Computed values

When a Ga-for-Hg substitution (site 1 of 3) in triclinic Cd3Hg3S5Se (No. 1) (substitution level 1/9) is calculated with r2SCAN+D3(BJ)+SOC (remark: doubtful: it includes the strain energy of another functional's geometry), the substitution energy E_sub is -0.7 eV.
We ran HSE06 hybrid DFT on the neutral Te vacancy (site 4 of 7) in rhombohedral Zn8STe7 (No. 160) (48-atom simulation cell) (remark: doubtful: the cells may differ in a second way, such as a distortion that only some of them made, so their differences needn't come from the stated change) and found that its mean outward NN displacement Δr around the defect is -0.365 Å and its max. displacement of host atoms is 0.828 Å.
We ran optB88-vdW on an As-for-C substitution in monoclinic HgCN2 (No. 14) (substitution level 1/8) and found that its calculated widest gap in the density of states around E_F is 1.317 eV and its calculated occupied-unoccupied gap is 0.207 eV.
When Ba substituting for Sr in SrBi2O4 (C2/m) (1 in 4) is calculated with HSE06+D3(BJ), the substitution energy E_sub is 0.2 eV.
We ran DFT-LDA on a two-dimensional structure of monoclinic SnInS2Br (No. 11) (1-layer slab) and found that its E_vac − E_VBM is 6.4 eV.
We ran vdW-DF-cx on a thin film exposing the (100) face of Pt2Pd3Zn2 (thickness: approx. 13 Å, indexing: ordered cell, substitution: Ni for outermost Pd) and found that its work function φ is 4.3 eV.
When a (001)-oriented monoclinic La2I5 surface (No. 11) (14.7 Å slab) is calculated with r2SCAN meta-GGA, the mean nearest-neighbour (NN) spacing is 3.255 Å, the film thickness (nucleus to nucleus) is 13.22 Å and the shortest interatomic contact is 3.201 Å.
We ran DFT (PBEsol) on a Nb-for-Ti substitution (3-fold site) in rhombohedral Ti2WC2 (No. 160) (substitution level 1/14) and found that its mean density of states in a window of roughly ±0.4 eV centred on E_F is 0.323 states/eV per atom.
We ran r2SCAN+D3(BJ)-ATM on a neutral Se antisite on the Cu site in cubic Ba4Cu3O6Se (No. 229) (supercell size: 28 atoms, reference: pure elements) and found that its energy of formation is 1.0 eV.
In experiments on undoped ZrO2 (tetragonal, P42/nmc), the band gap is 5.8 eV. We ran DD-RSH-CAM on a Te-for-Zr substitution in tetragonal ZrO2 (No. 137) (substitution level 1/8) and found that its calculated widest gap in the density of states around E_F is 5.223 eV and its calculated occupied-unoccupied gap is 5.223 eV.
We ran BEEF-vdW on monoclinic ZrNbSe3Te (No. 6) and found that its mean density of states in a window of roughly ±0.4 eV centred on E_F is 0.537 states/eV per atom.
When a neutral native N interstitial in orthorhombic InAlN2 (No. 31) (supercell size: 32 atoms, reference: pure elements) is calculated with HSE06 hybrid DFT (remark: doubtful: it includes the strain energy of another functional's geometry), the energy of formation is 4.1 eV.
When L12 Co3Pd is calculated with DFT (PBEsol), the bulk modulus is 217 GPa.
We ran r2SCAN meta-GGA on the (110) surface of TaMn2Ge (Fm-3m) (4.2 Å film) and found that its mean nearest-neighbour (NN) spacing is 2.576 Å, its film thickness (nucleus to nucleus) is 2.381 Å and its shortest interatomic contact is 2.564 Å.
When the (10-10) surface of La3NiSn (P63/mmc) (12.8 Å film) is calculated with HISS, the mean density of states in a window of roughly ±0.2 eV centred on E_F is 0.779 states/eV per atom.
We ran DFT (PBEsol) on tetragonal MgRh4Ge6 (No. 121) and found that its mean density of states in a window of roughly ±0.4 eV centred on E_F is 0.237 states/eV per atom, its polycrystalline shear modulus in the Voigt-Reuss-Hill approximation is 68.59 GPa, its E_VRH is 177.9 GPa, its single-crystal elastic constant C11 is 252.3 GPa, its single-crystal elastic constant C12 is 87.55 GPa and its single-crystal elastic constant C13 is 92.51 GPa.
When BaCa3Se4 (P4/mmm) is calculated with MACE-MPA-0 (machine-learned potential), the bulk modulus is 43 GPa.
We ran r2SCAN meta-GGA on Be6NiZn (R-3m) and found that its mean density of states in a window of roughly ±0.2 eV centred on E_F is 0.185 states/eV per atom.
When a neutral Sn antisite on the Si site in tetragonal SnGe2SiSe8 (No. 81) (supercell size: 48 atoms, reference: pure elements) is calculated with HSE06 hybrid DFT, the energy of formation is 0.4 eV.
We ran DFT (PBEsol) on trigonal Al2C (No. 164) and found that its mean density of states in a window of roughly ±0.4 eV centred on E_F is 0.159 states/eV per atom.
When a Br-for-O substitution (site 1 of 4) in monoclinic LiYbW2O8 (No. 13) (substitution level 1/32) is calculated with r2SCAN meta-GGA, the mean density of states in a window of roughly ±0.4 eV centred on E_F is 0.335 states/eV per atom.
We ran r2SCAN meta-GGA on a neutral Al antisite on the Pt site in orthorhombic SrPtCuAl5 (No. 44) (32-atom simulation cell) and found that its mean density of states in a window of roughly ±0.4 eV centred on E_F is 0.256 states/eV per atom.
When a neutral Nb antisite on the W site in orthorhombic TiNbW2Al12 (No. 47) (supercell size: 32 atoms, reference: pure elements) is calculated with mBEEF (remark: doubtful: it includes the strain energy of another functional's geometry), the energy of formation is -1.4 eV.
We ran DFT (PBEsol) on a Cr-for-Sn substitution in cubic MnCo2Sn (No. 225) (substitution level 1/8) and found that its substitution energy E_sub is 1.0 eV.